gallium mononitride (GaN), oxygen interstitial (O_i), defect charge of -2 by PBEsol (partly with r2SCAN force constants) + T-matrix (remark: not checked against measurements; the defect's scattering is probably a little low; a charged defect's resonance can depend on the cell's size) → lowest phonon scattering resonance frequency (sharp or broad) from phase-shift analysis 3.6 THz
rutile tin(IV) oxide, phosphorus replacing oxygen (PO), relaxed off-site P, interstitial–vacancy-like configuration, defect charge +5 by r2SCAN + T-matrix (remark: not checked against measurements; the defect's scattering is probably a little low; a charged defect's resonance can depend on the cell's size; its structure depends on the supercell's size) → lowest phonon scattering resonance frequency (sharp or broad) from phase-shift analysis 2.0 THz
α-Al2O3 in R-3c, Nb on Al's site, charge -1, 3 unpaired electrons by r2SCAN + T-matrix (remark: not checked against measurements; the defect's scattering is probably a little low; a charged defect's resonance can depend on the cell's size; leaves out scattering by the defect's spin or reorientation) → lowest phonon scattering resonance frequency (sharp or broad) from phase-shift analysis 4.8 THz
wurtzite AlN in P63mc, interstitial P, charge -1 by PBEsol (partly with r2SCAN force constants) + T-matrix (remark: not checked against measurements; the defect's scattering is probably a little low; a charged defect's resonance can depend on the cell's size) → lowest phonon scattering resonance frequency (sharp or broad) from phase-shift analysis 2.6 THz
IGZO (ZnInGaO4) in No. 160, silicon replacing zinc (SiZn), ordered structure, +2 charge state by PBEsol (partly with r2SCAN force constants) + T-matrix (remark: not checked against measurements; the defect's scattering is probably a little low; a charged defect's resonance can depend on the cell's size; the real, disordered material conducts heat much less well) → lowest phonon scattering resonance frequency (sharp or broad) from phase-shift analysis 2.2 THz
cubic diamond (carbon), argon interstitial (Ar_i), charge-neutral by PBEsol (partly with r2SCAN force constants) + T-matrix (remark: not checked against measurements; from a small supercell, whose images affect the defect strongly) → lowest phonon scattering resonance frequency (sharp or broad) from phase-shift analysis 7.4 THz
zinc telluride (ZnTe), antimony replacing zinc (SbZn), defect charge of +1 by PBEsol (partly with r2SCAN force constants) + T-matrix (remark: not checked against measurements; the defect's scattering is probably a little low; a charged defect's resonance can depend on the cell's size; from a small supercell, whose images affect the defect strongly) → lowest phonon scattering resonance frequency (sharp or broad) from phase-shift analysis 0.98 THz
β-trisilicon tetranitride, tin replacing silicon (SnSi), charge-neutral by PBEsol (partly with r2SCAN force constants) + T-matrix (remark: not checked against measurements; this method makes the pure crystal's conductivity far too high) → lowest phonon scattering resonance frequency (sharp or broad) from phase-shift analysis 3.8 THz
indium monoarsenide (InAs), niobium replacing indium (NbIn), defect charge +1, spin magnetic moment 1 μB by HSE06 (partly with r2SCAN force constants) + T-matrix (remark: not checked against measurements; the defect's scattering is probably a little low; a charged defect's resonance can depend on the cell's size; leaves out scattering by the defect's spin or reorientation; from a small supercell, whose images affect the defect strongly) → lowest phonon scattering resonance frequency (sharp or broad) from phase-shift analysis 2.5 THz
3C-SiC, Mn on C's site, charge +2, 3 unpaired electrons, Mn relaxed off the site, like an interstitial beside a vacancy by r2SCAN + T-matrix (remark: not checked against measurements; the defect's scattering is probably a little low; a charged defect's resonance can depend on the cell's size; leaves out scattering by the defect's spin or reorientation) → lowest phonon scattering resonance frequency (sharp or broad) from phase-shift analysis 4.0 THz
β-Ga2O3 in C2/m, Gd on Ga's site, octahedral Ga site, neutral by HSE06 (partly with r2SCAN force constants) + T-matrix (remark: not checked against measurements) → lowest phonon scattering resonance frequency (sharp or broad) from phase-shift analysis 2.0 THz
germanium (Ge), chromium interstitial (Cr_i), charge state +1, 5 unpaired electrons by r2SCAN + T-matrix (remark: not checked against measurements; leaves out scattering by the defect's spin or reorientation) → lowest phonon scattering resonance frequency (sharp or broad) from phase-shift analysis 1.8 THz
gallium monophosphide (GaP), V_P, defect charge of +1 by r2SCAN + T-matrix (remark: not checked against measurements; the defect's scattering is probably a little low; a charged defect's resonance can depend on the cell's size; a lower structure may have been missed; this charge state may not be the stable one; rough, as an atom is too loosely held to be harmonic) → lowest phonon scattering resonance frequency (sharp or broad) from phase-shift analysis 0.87 THz
zinc-blende InP in F-43m, Ga on In's site, neutral by PBEsol (partly with r2SCAN force constants) + T-matrix (remark: not checked against measurements) → lowest phonon scattering resonance frequency (sharp or broad) from phase-shift analysis 2.8 THz
magnesium monoxide (MgO), lead replacing magnesium (PbMg), defect charge of +2 by PBEsol (partly with r2SCAN force constants) + T-matrix (remark: not checked against measurements; the defect's scattering is probably a little low; a charged defect's resonance can depend on the cell's size) → lowest phonon scattering resonance frequency (sharp or broad) from phase-shift analysis 3.6 THz
α-beryllium monoxide, fluorine replacing oxygen (FO), defect charge of +1 by PBEsol (partly with r2SCAN force constants) + T-matrix (remark: not checked against measurements; the defect's scattering is probably a little low; a charged defect's resonance can depend on the cell's size) → lowest phonon scattering resonance frequency (sharp or broad) from phase-shift analysis 7.4 THz